First-principles data

| formula | case | method | remark | result |
|---|---|---|---|---|
| single Co adatom on one pseudomorphic layer of Ir grown on Ru(0001) | - | transition-state theory on RPBE with r2SCAN+rVV10's prefactor | not checked against measurements; the added element's arrangement is assumed | k_hop per path along the easiest direction (T = 25 °C) 3.5e+08 s⁻¹; k_hop per path along the easiest direction (T = 100 °C) 2e+09 s⁻¹; k_hop per path along the easiest direction (T = 250 °C) 1.5e+10 s⁻¹; k_hop per path along the easiest direction (T = 400 °C) 4.6e+10 s⁻¹ |
| fluorinated anatase TiO2(101), with 10.3 F per nm² | reaction Ti* + 4 F* + 3 Hacac(g) → Ti vacancy + TiF(acac)3(g) + 3 HF(g) at a top Ti atom (originally bonded to 4 O and 2 F), 1.16 nm² cell | HSE06-D3(BJ)//r2SCAN+rVV10 | r2SCAN+rVV10 missed its lab check on which materials etch | overall reaction energy per atom removed 4.50 eV |